Simulation summary

rev-vdW-DF2 run on dissociation of SiH2OCH(CH2N(CH3)2)(CH3)* into dmap* and SiH2* on the Si-terminated NiSi2(111) surface, dmap: 1-dimethylamino-2-propoxide (remark: this method missed its lab check) finished: forward activation barrier from the adsorbed reactant = 0.81 eV